Calculated properties

crystal	space group	system	theory	remark	adsorption energy per O atom (against ½ O2, negative if bound, without zero-point energy) [eV]
tetragonal MoSi2 (moly disilicide)	No. 139	suspended (001)-oriented film, 1.17 nm in thickness,, slab of 9 atomic layers cleaved to leave Si 1.29 Å above the underlying Mo plane on each face, upper face carrying an ordered array of 9.7 O adatoms per nm²	PBEsol on rescaled r2SCAN geometries	not checked against measurements; partly reconstructed from the ideal cut	-3.04
CuAl2	I4/mcm	free-standing 0.99 nm thick (110) film, 9 atomic layers, both faces Al-terminated and cut 1.35 Å above the next Al layer, with 4.9 O atoms/nm² adsorbed in an ordered layer on the top face	PBEsol on rescaled r2SCAN geometries	not checked against measurements	-4.01
cubic Al3Sc (scandium trialuminide)	No. 221	suspended (100)-oriented film, 1.02 nm in thickness,, 5-atomic-layer slab, Al termination on both surfaces, ordered O overlayer adsorbed on the upper one at a coverage of 6 atoms/nm²	RPBE on rescaled r2SCAN geometries	not checked against measurements	-3.55
cubic NiAl (nickel monoaluminide)	No. 221	suspended (110)-oriented film, 3.04 nm in thickness,, 15-atomic-layer slab, ordered O adsorption on the top side at a coverage of 8.6 × 10¹⁴ atoms/cm²	r²SCAN	not checked against measurements	-3.66
TiN	Fm-3m	free-standing 0.64 nm thick (100) film, 3 atomic layers, with 5.6 O atoms/nm² adsorbed in an ordered layer on the top face	PBEsol on rescaled r2SCAN geometries	not checked against measurements; partly reconstructed from the ideal cut	-2.35
cubic CoSi2 (cobalt disilicide)	No. 225	suspended (111)-oriented film, 1.23 nm in thickness,, slab of 12 atomic layers cleaved to leave Si 0.77 Å above the underlying Co plane on each face, upper face carrying an ordered array of 8.2 O adatoms per nm²	RPBE on rescaled r2SCAN geometries	not checked against measurements	-2.22
Cu	Fm-3m	free-standing 0.76 nm thick (110) film, 6 atomic layers, with 5.5 O atoms/nm² adsorbed in an ordered layer on the top face	PBEsol on rescaled r2SCAN geometries	not checked against measurements	-1.68
hexagonal Ru (elemental ruthenium)	No. 194	suspended (10-10)-oriented film, 0.7 nm in thickness,, 6 atomic layers thick, both surfaces Ru-terminated and cut 0.78 Å above the subsurface layer, top surface covered by an ordered O overlayer of 8.7 atoms nm⁻²	PBEsol on rescaled r2SCAN geometries	not checked against measurements	-2.66
orthorhombic NiSi (nickel monosilicide)	No. 62	suspended (100)-oriented film, 0.77 nm in thickness,, slab of 12 atomic layers cleaved to leave Si 0.87 Å above the underlying Ni plane on each face, upper face carrying an ordered array of 5.4 O adatoms per nm²	RPBE on rescaled r2SCAN geometries	not checked against measurements	-2.80
CoSi	P213	free-standing 0.66 nm thick (100) film, 12 atomic layers, both faces Co/Si-terminated and cut 0.87 Å above the next Co/Si layer, with 5.2 O atoms/nm² adsorbed in an ordered layer on the top face	r²SCAN	not checked against measurements; magnetic here, unlike the bulk, perhaps spuriously	-2.82
RhAl	Pm-3m	free-standing 1.05 nm thick (110) film, 5 atomic layers, with 8 O atoms/nm² adsorbed in an ordered layer on the top face	r²SCAN	not checked against measurements	-3.20
cubic Ir (iridium)	No. 225	suspended (100)-oriented film, 0.77 nm in thickness,, 4-atomic-layer slab, ordered O adsorption on the top side at a coverage of 6.7 × 10¹⁴ atoms/cm²	PBEsol on rescaled r2SCAN geometries	not checked against measurements	-2.17